formula & case & method & C-N distance in the transition state (breaking bond) [Å] & magnitude of the transition state's imaginary frequency (rigid slab) [cm-1] & net Bader charge on the adsorbate in the transition state [e] & zero-point correction to the forward barrier [eV] \\
\hline
the reaction CH3N* → CH3* + N* on Al/Cu-terminated θ-CuAl2(101) & - & rev-vdW-DF2 & 2.05 & 679 & -2.18 & -0.13 \\
reaction CNH2* → NH2* + C* on Al-terminated D023-ZrAl3(110) & - & rev-vdW-DF2 & 2.13 & 310 & -2.46 & -0.09 \\
reaction iPr-amd* → CH3CH(CH3)NCCH3* + CH3CH(CH3)N* on Ni/Si-terminated NiSi(010) (axes b < a < c) & iPr-amd: N,N'-diisopropylacetamidinate & rev-vdW-DF2 & 2.13 & 173 & -1.97 & -0.09 \\
CH2N* dissociation into CH2* + N* on ScSi(010) (Sc/Si termination, c < a < b setting) & - & rev-vdW-DF2 & 2.04 & 616 & -2.35 & -0.08 \\